First-principles data

MgFeGe [P4/nmm] by r2SCAN => states at the Fermi level 0.41 per eV per atom
ZrCoGa2 [I4mm] by r2SCAN => states at the Fermi level 0.47 per eV per atom
W3Co20B6 [Fm-3m] by r2SCAN => states at the Fermi level 0.78 per eV per atom
FrPdPo [C2/m] by r2SCAN+rVV10 => states at the Fermi level 0.35 per eV per atom
Sr2TaIr4Ge3 [P-4m2] by r2SCAN => states at the Fermi level 0.54 per eV per atom
La2RuZn3 [R-3m] by r2SCAN => states at the Fermi level 0.78 per eV per atom
Ce2Ni2Zn [Immm] by r2SCAN => states at the Fermi level 1.27 per eV per atom
Y4MgAg3 [Pmmm] by r2SCAN => states at the Fermi level 0.70 per eV per atom
Zr4FeAu [P4/mcc] by r2SCAN => states at the Fermi level 0.65 per eV per atom
CaSc5Au6 [Immm] by r2SCAN => states at the Fermi level 0.59 per eV per atom
CaSnSe2F [P4/nmm] by r2SCAN+rVV10 => states at the Fermi level 0.12 per eV per atom
CsCu4S3 [P4/mmm] by r2SCAN => states at the Fermi level 0.49 per eV per atom
Nb2VPd [P4/mmm] by r2SCAN => states at the Fermi level 1.05 per eV per atom
YPdSn [Pnma] by r2SCAN => states at the Fermi level 0.43 per eV per atom
La2B3Br [P-6m2] by r2SCAN => states at the Fermi level 0.45 per eV per atom
WFeCo [Imma] by r2SCAN => states at the Fermi level 1.11 per eV per atom
Ba8Sn2Ge [C2/m] by r2SCAN => states at the Fermi level 0.41 per eV per atom
La3Au2In4 [C2/m] by r2SCAN => states at the Fermi level 0.59 per eV per atom
Rh4Si3Sb [Pm] by r2SCAN => states at the Fermi level 0.20 per eV per atom
Ag3(AsO4)2 [P-1] by r2SCAN => states at the Fermi level 0.16 per eV per atom
Ca2In9Ga [P4/mmm] by r2SCAN => states at the Fermi level 0.43 per eV per atom
CaLaPd5Sn2 [P4/mmm] by r2SCAN => states at the Fermi level 0.40 per eV per atom
Ag2AuSn2 [P-1] by r2SCAN => states at the Fermi level 0.31 per eV per atom
Ca2MgPd2 [C2/c] by r2SCAN => states at the Fermi level 0.43 per eV per atom